At the HSE06@PBE level, a nanosheet of SrBi₂O₄ (strained +0.75% along both in-plane axes) shows an electron affinity χ of 1.76 eV.
According to rev-vdW-DF2, TiMoSe₄ (space group P3̄m1, No. 164) has a mean atomic volume of 20.7 Å^3/atom.
According to DFT (LDA), Mn₂ZrTiO₆ (space group R3, No. 146) has a directional harmonic mean hole mass ⟨1/m_h*⟩⁻¹ of 2.502 m₀ and a largest local spin magnetic moment μ_spin of 4.193 Bohr magnetons.
According to DFT-PBEsol, Sc₃Al₂InN₆ (space group P31m, No. 157) (remark: without LO-TO splitting) has a maximum zone-center phonon frequency (no LO-TO splitting) of 658 cm-1.
According to PBE+D4, hexagonal Rb₃As (+2% biaxial strain parallel to (0001), zero out-of-plane strain) (remark: doubtful) has a density of states within about 0.2 eV of the Fermi energy of 0.099 states/eV per atom.
According to DFT-PBEsol, MgCdIn4O8 (space group F-43m) (-2% uniaxial strain along [110]) has a computed direct band gap of 1.427 eV.
According to PBE+U, Co₃Bi₄O₆F₆ (space group P1, No. 1) has a formation energy from the elements of -2.03 eV atom⁻¹.
At the DFT-HSE06 level, HfSn₄S₁₀ (space group P3̄m1, No. 164) shows a computed band-gap energy of 1.86 eV.
At the DFT-PBE level, In₃Sb₂As (space group I4̄m2, No. 119) shows a mean atomic volume of 34.1 Å^3/atom.
At the DFT-PBE level, La₃LuO₆ (space group P3m1, No. 156) shows a density of 7.300 g cm⁻³, an average nearest-neighbor distance of 2.354 Å, an a of 3.856 Å, a c lattice constant of 12.15 Å and a mean bond length between the Lu site and its 4 nearest neighbours of 2.234 Å.
At the DFT (LDA) level, Li2TaNbO6 (space group R-3) shows an effective mass of electrons of 0.60 m₀.
At the DFT-PBE level, a nanosheet of WMoTe₄ shows an E_vac − E_VBM of 4.78 eV.
According to rev-vdW-DF2, In₃GaN₄ (space group Pm, No. 6) has a formation energy from the elements of -0.13 eV atom⁻¹.
According to DFT-PBE, WMo (space group Cmmm) (+2% biaxial strain in the (010) plane) has a longest W bond length in the first coordination shell of 2.804 Å and a strain component in the direction normal to (010) of -1.775 %.
At the PET-OMat-S (machine-learned potential) level, Ti₅MoC₆ (space group C2/m, No. 12) shows a mean atomic volume of 10.2 Å^3/atom.
At the SevenNet-0 (machine-learned potential) level, Nb₂RuIrO₈ (space group Cmmm, No. 65) (-1.5% uniaxial deformation along [010]) shows a mean atomic volume of 11.5 Å^3/atom.